| crystal | space group | case | functional | remark | result |
|---|---|---|---|---|---|
| Cl–Si(100)(2×1) with one Si–Cl bond per dimer atom | - | surface Si atom (bonded to Cl and 2 Si, and to O of the adsorbate; 1.9 Å below the adsorbate-free surface's top heavy atom) beside reacted HCHO (inserted into a surface Si-Si bond), coverage = 0.85/nm2 | r2SCAN on r2SCAN+rVV10 geometries | other products may be lower | Bader effective charge of silicon in the ground state 1.44 e; Bader charge of Si with the core hole (hole charge included) 0.64 e |
| hydroxylated monoclinic HfO2 (001) facet with 7.6 μ-OH groups per nm² | - | Si atom (in Cl5Si2; bonded to 3 Cl and Si) of the adsorbed product of the step O-H* + Si2Cl6 → O-Si(SiCl3)Cl2* + HCl (SiCl3 = trichlorosilyl), coverage = 0.95/nm2 | r2SCAN on r2SCAN+rVV10 geometries | the product may have lower forms | Bader effective charge of silicon in the ground state 1.77 e; Bader charge of Si with the core hole (hole charge included) 1.32 e; adsorbate Bader electron gain in the core-hole state (overstates charge transfer) 0.18 |
| aluminum nitride (AlN) | F-43m | Si substituting for N at an intrinsic stacking fault (ISF) on (111), defect charge of -1 | r2SCAN (VASP) | - | Bader charge on Si at the site closest to the fault plane -2.7 e; d_min(Si–Al) at the site closest to the fault plane 2.186 angstrom; distance of the Si atom from its nominal position when occupying the site nearest the fault plane 0.01 angstrom; silicon Bader net charge away from the fault (bulk-like site) -2.6 e; d_min(Si–Al) far from the fault 2.188 angstrom; off-center displacement of Si far from the fault 0.00 angstrom |
| clean Ge(100)-p(2×2) surface with asymmetric dimers | - | Si atom (bonded to 3 Cl and Si) of intact adsorbed Si2Cl6, coverage = 0.78/nm2 | r2SCAN on r2SCAN+rVV10 geometries | at best metastable, as a reacted form is lower | Bader effective charge of silicon in the ground state 1.72 e; Bader charge of Si with the core hole (hole charge included) 1.28 e; adsorbate Bader electron gain in the core-hole state (overstates charge transfer) 0.42 |
| β-silicon nitride | - | iridium in an interstitial position, charge -3, atom: Si with 4 N at 1.81 to 1.91 Å and 1 Ir at 2.40 Å, 2.4 Å from the defect | DFT (r2SCAN) | - | ground-state partial charge on silicon from Bader analysis 2.83 e; Δq_Bader(Si) relative to the pristine bulk -0.25 e |
| bare anatase-phase TiO2 (101) substrate | - | Si atom (in SiH2; bonded to 2 H, and to 2 O of the surface) of the adsorbed product of the step SiH3* → SiH2* + H* (earlier: SiH3(NiPr2) dissociates at its bond to NiPr2), coverage = 0.86/nm2 | r2SCAN on r2SCAN+rVV10 geometries | the product may have lower forms | Bader effective charge of silicon in the ground state 2.94 e; Bader charge of Si with the core hole (hole charge included) 2.57 e; adsorbate Bader electron gain in the core-hole state (overstates charge transfer) 0.43 |
| α-quartz silicon dioxide | - | silicon-site gallium complexed with potassium in an interstitial position, defect charge of 0 | DFT (r2SCAN) | - | Bader charge of one Si atom 4.0 Å from the defect center 3.25 e; Bader charge of one Si atom 4.3 Å from the defect center 3.26 e |
| 4H-SiC | P63mc | Al on Si's site next to interstitial C, 4H polytype, charge +3, on the Si site with 4 C at 1.88 to 1.89 Å, atom: Si with 3 C at 1.81 to 1.86 Å, 2.7 Å from the defect | DFT (r2SCAN) | - | ground-state partial charge on silicon from Bader analysis 2.57 e; Δq_Bader(Si) relative to the pristine bulk -0.16 e |
| bare MgO(100) surface | - | Si atom (bonded to 2 H and 2 I, and to O of the surface) of intact adsorbed SiH2I2, coverage = 0.71/nm2 | r2SCAN on r2SCAN+rVV10 geometries | - | Bader effective charge of silicon in the ground state 2.51 e; Bader charge of Si with the core hole (hole charge included) 1.62 e; adsorbate Bader electron gain in the core-hole state (overstates charge transfer) 0.30 |
| Al3Ni2 | P-3m1 | vacancy-assisted silicon migration, substitutional on the Al site, paired with V_Al | DFT (r2SCAN) | - | Bader charge on Si at the saddle point 0.44 e; Si magnetic moment at the saddle point 0 μ_B; relaxation volume at the saddle point -4.0 Å3; minimum Si-Ni distance at the transition state 2.13 angstrom |
| Si0.5Ge0.5(100) with Si–OH and Ge–H on every dimer, alternating sides along the dimer row | - | surface Si atom (bonded to O, Si and Ge, and to O of the adsorbate; 1.4 Å below the adsorbate-free surface's top heavy atom) beside reacted hexafluoroacetylacetone (enol) (inserted into a surface Ge-Si bond), coverage = 0.82/nm2 | r2SCAN on r2SCAN+rVV10 geometries | one random arrangement of the alloy; other products may be lower | Bader effective charge of silicon in the ground state 1.69 e; Bader charge of Si with the core hole (hole charge included) 1.10 e |
| clean W(110) surface | - | Si atom (bonded to 2 Cl, and to 4 W of the surface) of intact adsorbed SiH2Cl2, coverage = 0.88/nm2 | r2SCAN on r2SCAN+rVV10 geometries | at best metastable, as a reacted form is lower | Bader effective charge of silicon in the ground state 1.66 e; Bader charge of Si with the core hole (hole charge included) 0.67 e; adsorbate Bader electron gain in the core-hole state (overstates charge transfer) 1.56 |
| bare cubic TaN(100), distorted | - | Si atom (bonded to 2 H and 2 Cl, and to N of the surface) of intact adsorbed SiH2Cl2, coverage 0.65 per nm² | r2SCAN on r2SCAN+rVV10 geometries | the thin slab distorts; the surface is metastable, as it has a lower form; at best metastable, as a reacted form is lower | Bader effective charge of silicon in the ground state 2.71 e; Bader charge of Si with the core hole (hole charge included) 1.94 e; adsorbate Bader electron gain in the core-hole state (overstates charge transfer) 0.79 |
| titanium mononitride (TiN) | Fm-3m | cleavage along a (100) plane doped with Si at Ti sites, 2.79 Si/nm² (1 per 4 in-plane primitive cells), charge-neutral cell, cleavage between planes 2.12 Å apart, Ti and N outermost on both faces, Si on the relaxed post-cleavage surface | DFT (r2SCAN) | - | partial charge on silicon from Bader analysis 2.69 e; minimum Si-N distance 1.819 angstrom; height of silicon relative to the outermost substrate atom -0.17 angstrom |
| hydroxylated monoclinic ZrO2 (-111) facet with 4.5 μ-OH groups per nm² | - | Si atom (bonded to 3 O and C) of intact adsorbed (3-aminopropyl)triethoxysilane, coverage = 0.75/nm2 | r2SCAN on r2SCAN+rVV10 geometries | a bond of the surface opens | Bader effective charge of silicon in the ground state 3.08 e; Bader charge of Si with the core hole (hole charge included) 2.93 e; adsorbate Bader electron gain in the core-hole state (overstates charge transfer) 0.09 |
| rhombohedral LAO | - | aluminum-site silicon complexed with an aluminum vacancy defect, charge -2, atom: Si with 6 O at 1.71 to 1.84 Å, part of the defect | DFT (r2SCAN) | - | ground-state partial charge on silicon from Bader analysis 3.21 e |
| clean (010) surface of β-Ga2O3 | - | Si atom (in Cl2HSi; bonded to H and 2 Cl, and to O of the surface) of reacted SiHCl3 (split into Cl2HSi (on Ga and O) and Cl (on Ga)), coverage = 0.73/nm2 | r2SCAN on r2SCAN+rVV10 geometries | the surface is metastable, as it has a lower form; other products may be lower | Bader effective charge of silicon in the ground state 2.90 e; Bader charge of Si with the core hole (hole charge included) 2.47 e; adsorbate Bader electron gain in the core-hole state (overstates charge transfer) 0.33 |
| hafnium orthosilicate (HfSiO4) | I41/amd | oxygen vacancy defect complexed with hydrogen in an interstitial position, defect charge of -1 | DFT (r2SCAN) | the vacancy's electrons may be shared out unevenly | Bader charge of one Si atom 1.8 Å from the defect center 1.94 e; Bader charge of one Hf atom 1.8 Å from the defect center 2.50 e; Bader charge of one Hf atom 2.1 Å from the defect center 2.65 e; mean Bader charge per atom for 2 O atoms lying 2.3 Å from the defect center -1.48 e; Bader charge of one O atom 2.6 Å from the defect center -1.47 e; Bader charge of one O atom 2.7 Å from the defect center -1.48 e |